Calculated properties

compound, symmetry, system, method, result, measured
Ta4C2N, R-3m, -, DFT (r2SCAN), unit-cell parameter a 3.139 Å; unit cell dimension c 30.17 Å; ρ_calc 14.74 g/cm^3; mean nearest-neighbor separation 2.184 Å; smallest interatomic separation 2.161 Å, -
ZnLaC, C2/m, "Mg substituting for Zn, substituted fraction x = 1/8", DFT (r2SCAN), unit-cell parameter a 7.809 Å; b 4.009 Å; unit cell dimension c 8.231 Å; average of the 3 shortest interatomic distances from the doping site 2.619 Å; atomic volume change ΔΩ/Ω0 2.148 %, -
Al2CuTi3, P2/m, -, DFT (r2SCAN), unit-cell parameter a 4.847 Å; b 5.519 Å; unit cell dimension c 6.887 Å; ρ_calc 4.707 g/cm^3; mean nearest-neighbor separation 2.742 Å; β angle of the conventional unit cell 90.96 °, -
ThCaBr6, Pmma, -, r²SCAN+D3(BJ), unit-cell parameter a 9.089 Å; b 4.204 Å; unit cell dimension c 12.24 Å, -
SrAu2Sn2, P-1, -, DFT (r2SCAN), unit-cell parameter a 4.647 Å; b 5.144 Å; unit cell dimension c 6.146 Å; ρ_calc 9.366 g/cm^3; mean nearest-neighbor separation 2.876 Å; average distance from Au to its 6 nearest neighbors 2.833 Å, -
OsSc4Cl4, C2/c, -, DFT (r2SCAN), unit-cell parameter a 11.41 Å; b 11.27 Å; unit cell dimension c 6.149 Å; ρ_calc 4.299 g/cm^3; mean nearest-neighbor separation 2.686 Å; β angle of the conventional unit cell 90.75 °, -
rubidium carbodiimide, C2/m, -, DFT (r2SCAN), unit-cell parameter a 6.082 Å; b 5.988 Å; unit cell dimension c 5.979 Å, -
cubic double perovskite strontium aluminum tantalate, -, "Te substituting for Ta, substituted fraction x = 1/4", DFT (r2SCAN), unit-cell parameter a 7.816 Å; average of the 6 shortest interatomic distances from the doping site 2.017 Å; atomic volume change ΔΩ/Ω0 0.850 %, -
Ca2RuNiGe2, P-4m2, "Co substituting for Ru, 1 in 4", DFT (r2SCAN), unit-cell parameter a 4.138 Å; unit cell dimension c 6.828 Å; average of the 4 shortest interatomic distances from the doping site 2.407 Å; atomic volume change ΔΩ/Ω0 -0.398 %, -
monoclinic GeO2, P21/c, -, hybrid DFT (HSE06), unit-cell parameter a 7.332 Å; b 4.319 Å; unit cell dimension c 5.311 Å; ρ_calc 6.335 g/cm^3; mean nearest-neighbor separation 1.864 Å; β angle of the conventional unit cell 101.9 °, "GeO2 (tetragonal, P42/mnm): density = 6.229 g/cm³"
Nb2CN, P6_3/mmc, "B substituting for C, substituted fraction x = 1/8", DFT (r2SCAN), unit-cell parameter a 3.138 Å; unit cell dimension c 10.59 Å; average of the 6 shortest interatomic distances from the doping site 2.306 Å; atomic volume change ΔΩ/Ω0 0.648 %, -
GaZnTi6, Pm-3, "Ge substituting for Ga, substituted fraction x = 1/4", DFT (r2SCAN), unit-cell parameter a 5.041 Å; average of the 12 shortest interatomic distances from the doping site 2.816 Å; atomic volume change ΔΩ/Ω0 -0.111 %, -